DFT results

BaCuZn4 (C2/m) / r2SCAN / Re εr at 633 nm wavelength -7.9 / imaginary part of the dielectric function at 633 nm 21
GaS (gallium(II) sulfide) (C2/m, monoclinic) / r2SCAN+rVV10 / average Bader volume of Ga 15.1 Å3 / average Bader volume of S 28.4 Å3
Tl2NdBiS4 (P2/m, monoclinic) / r2SCAN+rVV10 shifted to the HSE06 gap / n∞ 3.04 / electronic part of the relative permittivity (εel) 9.22 / refractive index at 589 nm 3.59 / optical anisotropy Δn in the long-wavelength limit 0.059 / Δn at 589 nm 0.153 / E_onset (direct absorption, α = 1/μm) 1.96 eV
C18H22I2N2O7 (C2, monoclinic) / r2SCAN+rVV10 / average QTAIM charge of C 0.26 e / average QTAIM charge of H 0.29 e / average QTAIM charge of O -1.27 e / average QTAIM charge of N -1.15 e / average QTAIM charge of I 0.14 e
LaMg2Sn2 (I4/mmm, tetragonal) / r2SCAN / density of states at the Fermi level with spin-orbit coupling 0.47 per eV per atom
Na9AcSi4S12 (C2, monoclinic) / r2SCAN / volume per atom 22.3 Å³ per atom
La2SiC (P1, triclinic) / r2SCAN / La 5d orbital occupancy per atom 2.0 / EF-referenced center of mass of the occupied La 5d partial DOS -2.17 eV / La 4f orbital occupancy per atom 0.2 / EF-referenced center of mass of the occupied La 4f partial DOS -1.45 eV / Si 3p orbital occupancy per atom 3.0 / EF-referenced center of mass of the occupied Si 3p partial DOS -1.40 eV
Ba3MgAg3 (C2/m, monoclinic) / r2SCAN / elastic constant C11 24.7 GPa / elastic constant C12 20.6 GPa / elastic constant C13 17.8 GPa / elastic constant C22 39.9 GPa / elastic constant C23 18.7 GPa / elastic constant C33 37.6 GPa
ScNi6Ge4 (P-6m2) / r2SCAN / theoretical band gap Eg 0.00 eV
BaMg3Ag2 (P6/mmm) / r2SCAN / colour parameter L* 89 / CIELAB red-green coordinate a* -1 / colour coordinate b* 3 / C* value in CIELAB color space 3
Sr4LaY3Te8 (R-3m, rhombohedral) / r2SCAN+rVV10 / La 5d orbital occupancy per atom 2.3 / La 4f orbital occupancy per atom 0.2 / EF-referenced center of mass of the occupied La 4f partial DOS -2.54 eV / Y 4d orbital occupancy per atom 2.1 / Te 5s orbital occupancy per atom 1.7 / EF-referenced center of mass of the occupied Te 5s partial DOS -12.45 eV
ZrCoBN (P4/nmm, tetragonal) / r2SCAN / net magnetic moment μ 0.00 Bohr magnetons per atom
RbSb (P212121) / r2SCAN+rVV10 / nearest-neighbour Sb–Sb distance 2.86 Å / Rb–Sb nearest-neighbor distance 3.61 Å
C34H22N6O14Zn4 (P-1, triclinic) / r2SCAN+SOC / valence-band spin splitting 0.00 meV / valence-band spin-splitting coefficient α 0.00 eV Å / CB spin splitting 0.00 meV / conduction-band spin-splitting constant α 0.00 eV Å
La3Ni3Bi (P63/m, hexagonal) / r2SCAN / colour parameter L* 76 / CIELAB red-green coordinate a* 0.00 / colour coordinate b* 2 / C* value in CIELAB color space 2
ZrTi4Rh5 (P4/mmm, tetragonal) / r2SCAN / average Bader volume of Zr 14.9 Å3 / average Bader volume of Ti 9.3 Å3 / average Bader volume of Rh 20.2 Å3